1. monoclinic Yb₂ScTaO₆ (space group P2₁/c, no. 14): r²SCAN quadrupole coupling size (Ta) 569 MHz, highest NQR line (Ta) 120 MHz
2. orthorhombic CdC₂H₃PO₃·H₂O (space group Pmn2₁, no. 31): r2SCAN+rVV10 electrons per atom (filled shells, Cd 4d) 10, band centre from the valence band top (filled shells, Cd 4d) -6.11 eV, electrons per atom (filled shells, H 1s) 0.6, band centre from the valence band top (filled shells, H 1s) -5.61 eV, electrons per atom (filled shells, C 2p) 3.2, band centre from the valence band top (filled shells, C 2p) -3.41 eV